Li2MoF6 (space group P312), -1% biaxial strain in the (0001) plane
functional: OFR2
largest on-site spin moment: 1.665 μB
strain energy: -5.792 meV/atom
half-trace of the in-plane stress tensor (compression negative): -0.647 GPa

C₁₆H₂₈CuN₂O₂ (space group C2/c, No. 15)
functional: r2SCAN
largest on-site spin moment: 0.614 μB

FeTeCl₇ (space group P1, No. 1), at 4 GPa
functional: HSE06+D3(BJ)
largest on-site spin moment: 3.961 μB

CsKMnCl₄Br₂ (space group I4̄m2, No. 119)
functional: PBEsol+U
largest on-site spin moment: 3.576 μB

CoB2PbO6 (space group R-3)
functional: r2SCAN
largest on-site spin moment: 2.719 μB

InMnVF₆ (space group P312, No. 149), -3.6% [112̄0] uniaxial strain
functional: r2SCAN
largest on-site spin moment: 4.606 μB
uniaxial stress (tension positive): -1.038 GPa

Eu₃SnZnTe₅ (space group R3m, No. 160)
functional: HISS
largest on-site spin moment: 6.974 μB

KFeO3 (space group Pm-3m)
functional: r2SCAN
largest on-site spin moment: 2.996 μB
polycrystalline Poisson's ratio ν (Hill average): 0.210
polycrystalline longitudinal sound velocity: 7.841 km s⁻¹
polycrystalline transverse sound velocity: 4.751 km s⁻¹
ΘD (elastic): 701.9 K